Computed values

a monoclinic CuAl(10-1)/monoclinic hafnium triselenide (001) stack was studied in r2SCAN+rVV10 (remark: this method failed a lab check: work of separation), where its interfacial work of separation equals 0.95 J m-2.
an orthorhombic dicalcium silicate (010)/rhombohedral calcium hexafluoroplatinate (01-12) stack was studied in r2SCAN+rVV10, where its interfacial work of separation equals 1.27 J m-2, its shortest nearest-neighbor distance across the interface equals 2.20 angstrom and its interface dipole (ID) equals -1.14 eV.
Within r2SCAN+rVV10 with HSE06 band edges, tetragonal indium(110) on top of trigonal silicon nitride (10-10) (remark: this method failed a lab check: a barrier's change between two metals on one substrate) is found to have a barrier height Φ_Bn of 4.30 eV and a barrier height Φ_Bp of 1.84 eV.
the β-(Al0.375Ga0.625)2O3/β-Ga2O3 heterojunction (substrate: β-Ga2O3(−201)) was studied in a dielectric-dependent hybrid + SOC, where its CBM of β-Ga2O3 relative to β-(Al0.375Ga0.625)2O3 equals -0.594 eV, its calculated bandgap of β-(Al0.375Ga0.625)2O3 equals 5.731 eV and its calculated bandgap of β-Ga2O3 equals 5.050 eV.
Within r2SCAN+rVV10 with HSE06 band edges, P-6m2 WC(11-20) on Pnna BiTaO4(010) (remark: this method failed a lab check: a barrier's change between two metals on one substrate) is found to have a barrier height Φ_Bn of 1.24 eV and a barrier height Φ_Bp of 2.98 eV.
Within dielectric-dependent PBE0, single-layer molybdenum disulfide covered by amorphous Al2Hf2O7 (remark: a learned potential made the glass; this method failed its lab check) is found to have a calculated band gap of the dielectric of 6.642 eV.
Within r2SCAN+rVV10 with HSE06 band edges, monolayer SnO on Ni(100) (remark: this method failed a lab check: a barrier's change between two contacts, against spectra) is found to have a barrier height Φ_Bn of 1.811 eV and a barrier height Φ_Bp of 2.177 eV.
Within dielectric-dependent PBE0, gallium nitride covered by amorphous Ti0.8Sc0.2O1.38N0.35 (remark: a learned potential made the glass) is found to have a calculated band gap of the dielectric of 3.523 eV.